First-principles data

RuCuAl (F-43m) was studied in PET-OMat-S (machine-learned potential), where its formation energy per atom equals 0.22 eV per atom. MgCeLuGe2 (Cmmm) was studied in SevenNet-l3i5 (machine-learned potential), where its formation energy per atom equals -0.69 eV per atom. Zr2TiNiSi4 (Pm) was studied in MACE-MPA-0 (machine-learned potential), where its formation energy per atom equals -0.65 eV per atom. CaH12O6Cl2 (P321) was studied in SevenNet-l3i5 (machine-learned potential), where its formation energy per atom equals -1.22 eV per atom. Measurements on it find a formation enthalpy of -623.15 kcal/mol, or -1.2868 eV/atom (single crystal, 298 K).